[r2SCAN+rVV10 shifted to the HSE06 gap] potassium silver zirconium selenide KAgZrSe₃ [P2₁/m]: RI (long-wavelength limit) = 2.71, ion-clamped dielectric constant = 7.37, refractive index at 589 nm = 3.24, optical birefringence (λ → ∞) = 0.288, optical anisotropy Δn (589 nm) = 0.680, E_onset (direct absorption, α = 1/μm) = 1.63 eV
[r2SCAN+rVV10] Ba₂Cr₄GeSe₁₀ [P1̄]: E_hull = 0.0 meV/atom, cohesive energy Ec = 4.14 eV/atom, crystal density = 5.43 g/cm³ [measured: density = 5.456 g/cm³ (triclinic, calculated from X-ray cell)]
[HSE] ZnAlPS [R3m]: computed lowest direct bandgap = 3.12 eV, computed fundamental gap including spin–orbit effects = 2.98 eV
[r²SCAN] strontium silver germanide SrAg₃Ge [I4mm]: color coordinate L* = 81, a* value = -5, CIELAB b* = 0.00, C* (CIELAB color) = 5